DFT results

* IrAgCu2Al4 (space group P3m1, #156): r²SCAN+SOC DOS near E_F (about ±0.4 eV) 0.225 states/eV per atom
* MnFe6Pt3Ni4 (space group P4mm), Co substituting for Fe (site 4 of 6), 8.33% Co: r2SCAN DOS near E_F (about ±0.4 eV) 0.641 states/eV per atom, spin polarization near the Fermi level -55.57 %, net μ_spin per cell 50.99 Bohr magnetons, largest on-site spin moment 3.705 Bohr magnetons